Simulation summary

Task: estimate the PBEsol result for rhombohedral Hf5C4N (R-3m, rhombohedral).
Answer: energy of formation -1.21 eV/atom

Task: estimate the HSE06 result for orthorhombic SbAl2NAs2 (Imm2, orthorhombic) (remark: doubtful: it includes the strain energy of another functional's geometry).
Answer: energy of formation -0.12 eV/atom

Task: estimate the HSE06 result for tetragonal ScIrPdB2 (I-4m2, tetragonal).
Answer: energy of formation -0.67 eV/atom

Task: estimate the r²SCAN result for orthorhombic HfTi2C (Cmmm, orthorhombic).
Answer: energy of formation -0.54 eV/atom

Task: estimate the r²SCAN result for orthorhombic GaVO4 (Cmmm, orthorhombic).
Answer: energy of formation -2.24 eV/atom

Q: What does PET-OMat-S (machine-learned potential) give for monoclinic Pd8Zn2Sb (C2/m, monoclinic)?
A: The energy of formation is -0.39 eV/atom.

Task: estimate the HSE06+D3(BJ) result for Cd2Al2S2Se3 (P-3m1) (remark: doubtful: it includes the strain energy of another functional's geometry).
Answer: energy of formation -0.90 eV/atom

Task: estimate the PBEsol result for trigonal Sn3Ge2Si (P3m1, trigonal).
Answer: energy of formation 0.12 eV/atom